Within rev-vdW-DF2, adsorbed Mo(CH3NCH2) on the Si-terminated (110) surface of Mo3Si at a preadsorbed Si coverage of 17.7 atoms nm⁻² (in-plane cell area 1.35 nm²) (remark: the surface itself rearranges; the search may have missed a lower arrangement of the layer) is found to have a longest C–N bond in the adsorbed species of 1.47 angstrom.